Calculated properties

Ta60N15O25 (amorphous) (amorphized by a melt-quench cycle) was studied in LDA on PBEsol geometries (remark: a learned potential made the glass), where its D(EF) equals 0.45 states/(eV atom).